Pt9AuAs2Se6 in P1, no. 1, (101) facet; PBEsol; γ_surf 1.06 J/m2
Mg7Sn2Sb2 in Fd-3m, no. 227, temperature: 300, bands: hse06, carriers: electrons, doping: 19; AMSET without the carriers' screening of phonons (r²SCAN's bands fitted to HSE06's, with spin-orbit coupling); n-type Seebeck coefficient S (10¹⁹ cm⁻³, 300 K, AMSET) -181 μV K⁻¹; AMSET power factor at room temperature and optimal electron doping 7.7 μW/(cm K²); AMSET power factor at room temperature and optimal electron doping along the most favourable axis 7.7 μW/(cm K²); AMSET n-type PF_best/PF_worst at room temperature and the optimal doping for the best axis 1.0; ZT at optimal n-type doping (T = 300 K, assumed κL) 0.19